DFT results

We ran DFT-r2SCAN on Ti2SnN (R3m) and found that its g(EF) is 0.54 per eV per atom.
We ran DFT-r2SCAN on Ce2Ni5Zn2 (R-3m) and found that its g(EF) is 1.07 per eV per atom.
When Y4Ni2Ag5 (P2/m) is calculated with DFT-r2SCAN, the g(EF) is 0.69 per eV per atom.
We ran DFT-r2SCAN on NdCuSn (P63mc) and found that its g(EF) is 0.14 per eV per atom.
We ran r²SCAN+rVV10 on Ca9Sb3N2 (P-3m1) and found that its g(EF) is 0.20 per eV per atom.
We ran DFT-r2SCAN on Ba2ZnIn4Ga3 (P-4m2) and found that its g(EF) is 0.29 per eV per atom.
When plutonium (Pu) (P63/mmc) is calculated with DFT-r2SCAN, the g(EF) is 2.16 per eV per atom.
We ran DFT-r2SCAN on MgZn5 (P6/mmm) and found that its g(EF) is 0.30 per eV per atom.
When Mg2IrIn3 (P63/mmc) is calculated with DFT-r2SCAN, the g(EF) is 0.39 per eV per atom.
We ran DFT-r2SCAN on CeNi2As2 (P4/nmm) and found that its g(EF) is 0.63 per eV per atom.
We ran DFT-r2SCAN on YNiGaGe2 (Cmmm) and found that its g(EF) is 0.40 per eV per atom.
We ran DFT-r2SCAN on FeRu6P4 (P-6m2) and found that its g(EF) is 0.36 per eV per atom.
When Mn2AuC (P63/mmc) is calculated with DFT-r2SCAN, the g(EF) is 0.36 per eV per atom.
When NbMnPt2 (P4/mmm) is calculated with DFT-r2SCAN, the g(EF) is 0.27 per eV per atom.
We ran r²SCAN+rVV10 on LaFeP (P4/nmm) and found that its g(EF) is 0.23 per eV per atom.
We ran DFT-r2SCAN on CuAu6Zn2 (C2/m) and found that its g(EF) is 0.24 per eV per atom.